Calculated properties

- cubic ordered Hf₀.₇₅Ti₀.₂₅C [No. 221]: DFT-r2SCAN (remark: doubtful: it includes the strain energy of another functional's geometry) energy of formation -1.10 eV/atom
- rhombohedral HfSiC₂ [No. 160]: DFT-r2SCAN (remark: doubtful) mean electron mass 0.69 m_e
- B1 PbSe, (111) in-plane biaxial strain of -1.5%: PBE0 theoretical band gap 1.06 eV; vs measured: unstrained PbSe (Fm-3m): band gap = 0.28 eV (300 K)
- rhombohedral GeC [No. 166], uniaxially strained by +2% along [11̄00]: DFT-PBEsol lattice constant c 16.37 Å, density 5.613 g/cm³, mean distance to the nearest neighbour 1.783 Å, shortest distance from Ge to its first shell of neighbours 2.008 Å, longest distance from Ge to its first shell of neighbours 2.025 Å, mean transverse strain -0.259 %